orthorhombic Mg6SeTe5 (No. 65), biaxial ε∥ = +0.8%, (001) plane by r²SCAN → longest Te bond length in the first coordination shell 3.226 Å, εzz (z normal to the (001) plane) -0.475 %
monoclinic O6Te2TiZr3 (No. 6), biaxial ε∥ = +0.8%, (010) plane by r²SCAN → longest Te bond length in the first coordination shell 2.903 Å